First-principles data

cubic AlCLa3 (Pm-3m, cubic) | GGA-PBEsol (remark: without LO-TO splitting) | highest phonon wavenumber at q = 0 (without LO–TO splitting): 142 1/cm
trigonal Au2LaP2Sr (P-3m1, trigonal), -1.2% axial strain in the [11-20] direction | DFT-LDA | electronic DOS in a window of about ±0.2 eV centered on the Fermi energy: 0.367 states/eV per atom
tetragonal BeGe2MgP4 (I-4, tetragonal) | DFT-LDA | volume per atom: 19 Å³ per atom
tetragonal Al2AsP (P-4m2, tetragonal), at 2 GPa | GLLB-SC | computed minimum direct band gap: 2.401 eV
CaTlO6Cl (P312) | DFT-LDA (remark: doubtful) | hole eff. mass (directional harmonic avg.): 4.514 m_0
orthorhombic InTi3 (Fmmm, orthorhombic) | PET-OMAD-S (machine-learned potential) | volume per atom: 17 Å³ per atom
orthorhombic SSe3Sr4 (Cmmm, orthorhombic) | r2SCAN meta-GGA | volume per atom: 30 Å³ per atom
tetragonal CaPt2Y (P4/mmm, tetragonal) | HSE06 hybrid DFT | lowest zone-center optical phonon frequency (negative if imaginary): 70.14 1/cm
Sn6SiC (P3m1), +0.75% biaxial strain in the (0001) plane | PET-OMat-S (machine-learned potential) | lowest zone-center optical phonon frequency (negative if imaginary): 15.27 1/cm
tetragonal AgAuSc (I4mm, tetragonal) | GGA-PBEsol | formation energy per atom: -0.6 eV per atom
trigonal Al2LaSi2Y (P-3m1, trigonal) | r2SCAN meta-GGA | volume per atom: 22 Å³ per atom
monoclinic Ag6Si (C2/m, monoclinic) | HSE06 hybrid DFT | computed energy band gap: 0.0 eV
tetragonal MnSbTi (P4/nmm, tetragonal) | r2SCAN meta-GGA | electronic DOS in a window of about ±0.2 eV centered on the Fermi energy: 0.451 states/eV per atom
tetragonal MgNi6W2Zn3 (I4mm, tetragonal) | GGA-PBEsol | bulk modulus B0: 180 GPa
Hf5InN4 (Pm) | r²SCAN+D3(BJ) | volume per atom: 14 Å³ per atom
rhombohedral Sr4Te3 (R-3m, rhombohedral) | PET-OMat-S+D3(BJ) (machine-learned potential) | polycrystalline shear modulus in the Voigt-Reuss-Hill approximation: 12.78 GPa | Young's modulus (Voigt–Reuss–Hill average): 32.62 GPa | C11: 42.04 GPa | C12: 16.34 GPa | C13: 16.57 GPa | C33: 35.99 GPa